Zr-Ti-Zn compound Zr5TiZn6 (Cmmm), neutral Ti antisite on the Zn site (next to 1 Ti, 6 Zn and 7 Zr), 36-atom cell, from the pure elements
functional: BEEF-vdW
remark: doubtful: it includes the strain energy of another functional's geometry
formation enthalpy: 1.13 eV

nickel tin oxide (NiSnO3) (R3c), substitutional Fe impurity at the Ni site, 1 in 8
functional: PBEsol
remark: doubtful: the moment doesn't fit the electron count, so bands are partly filled on this k-mesh
net spin magnetization integrated over the cell: 2.518 μB
max. atomic spin moment ms: 3.388 μB

CGeHfZr (P-6m2)
functional: rVV10
DOS within ~0.4 eV of EF: 0.368 states/eV per atom

ScInTe2 (R3m), As substituting for Te (site 1 of 2), 1 in 14
functional: HSE06
DOS within ~0.4 eV of EF: 0.102 states/eV per atom

Cu2ZnI4 (I-42m), (101) surface, 15.9 Å film
functional: PBEsol
ionization potential: 5.23 eV

Fe-Pd-Ag compound Fe2Pd8Ag, (100) surface slab, about 13 Å thick (on the ordered crystal's own axes), with Ru for the outermost Fe
functional: OFR2
remark: doubtful
E_vac − EF: 4.66 eV

Ge2La2OY2 (I4/mmm), (100) surface, 6.8 Å film
functional: HSE06
remark: doubtful: it includes the strain energy of another functional's geometry
γ_surf: 1.11 J m⁻²

CdI2-type Br2Co, 2D form, 4 layers
functional: PBEsol+DMFT
highest long-lived on-site d-electron moment in the paramagnetic (PM) phase: 2.896 μB
largest unscreened (instantaneous) d-shell local moment: 2.915 μB

AcGaF6 (R-3m)
functional: r²SCAN
volume per atom: 12.8 Å³/atom

Mg-Lu-Co compound Mg3Lu4Co2 (P2/m)
functional: PET-OMat-S (machine-learned potential)
volume per atom: 22.6 Å³/atom

silver zinc gallium sulfide (AgZn2GaS4) (I-42m), (100) surface, 8.2 Å film
functional: HISS
ionization potential: 7.17 eV

Cu2GeS2Se (Imm2), (010) surface, 11.2 Å film
functional: PBEsol
E_vac − EF: 4.61 eV

TiCoAl (Cmcm), (100) surface, 7.7 Å film
functional: MACE-MPA-0 (machine-learned potential)
γ_surf: 2.05 J m⁻²

Nb2MoSe2Te4 (P3m1), S substituting for Se (site 1 of 2), 1 in 8
functional: LDA
remark: doubtful: it includes the strain energy of another functional's geometry
substitutional energy: -0.30 eV

Ti-Ru compound Ti3Ru2 (P4/mmm), (110) surface, 8.6 Å film
functional: HSE12
remark: doubtful: it includes the strain energy of another functional's geometry
γ_surf: 2.74 J m⁻²

Hf-Ru-Pd compound Hf3Ru2Pd, (101) surface slab, about 12 Å thick ({310} on the underlying cubic axes), with Os for the outermost Ru
functional: r²SCAN
calculated band gap: 0.00 eV

Mg-Au compound Mg2Au9 (C2/m), (001) surface, 18.7 Å film
functional: MS1
E_vac − EF: 4.88 eV

O4SiTi (P2_1/c)
functional: PBEsol
heat of formation: -2.88 eV/atom

ZrNi2Si2 (I4/mmm), Co substituting for Ni, 1 in 10
functional: HSE06
remark: doubtful
substitutional energy: 0.09 eV

Ag2O4Se (Fddd), (001) surface, 12.5 Å film
functional: HSE06
electron affinity: 4.87 eV

copper zirconium sulfide (Cu2ZrS3), substitutional As impurity at the S site (next to 2 Cu and 2 Zr) in a sheet, 1 in 18
functional: PBEsol
remark: doubtful
E_vac − EF: 5.52 eV

Ta-Mo compound TaMo3 (P4/mmm)
functional: r²SCAN
unit cell dimension a: 3.179 Å
cell length c: 12.78 Å

ordered SnS0.4Se1.6 (C2/m)
functional: r2SCAN+D3(BJ)
remark: doubtful
average electron effective mass: 0.35 m0

scandium titanium oxide (Sc2TiO5) (Cmcm), (001) surface, 15.0 Å film
functional: HSE03
calculated smallest valence-to-conduction band gap at the same k-point: 4.722 eV

HRbS (Cmcm), (100) surface, 9.8 Å film
functional: MS1
remark: doubtful: it includes the strain energy of another functional's geometry
γ_surf: 0.15 J m⁻²

Mg-Ta-Pd compound MgTaPd6 (P4/mmm), substitutional Cu impurity at the Mg site, 1 in 4
functional: r2SCAN+rVV10
DOS within ~0.4 eV of EF: 0.527 states/eV per atom

scandium indium nitride (Sc2InN3) (Pmmn), (001) surface, 9.6 Å film
functional: r²SCAN
γ_surf: 1.96 J m⁻²

Ag5Al (Cm)
functional: HSE06
DOS within ~0.4 eV of EF: 0.220 states/eV per atom

scandium zirconium nitride (ScZr5N6) (C2/m), (010) surface, 4.8 Å film
functional: PBEsol
E_vac − EF: 3.08 eV

iron arsenide (Fe3As) (Pm-3m), (111) surface, 4.1 Å film
functional: LDA
γ_surf: 1.58 J m⁻²

Hf-Co-Zn compound HfCo6Zn5 (Cmmm)
functional: PBEsol
heat of formation: -0.09 eV/atom

hafnium silicide (Hf3Si) (Pm-3m), (111) surface, 9.7 Å film
functional: GAM
DOS within ~0.2 eV of EF: 1.064 states/eV per atom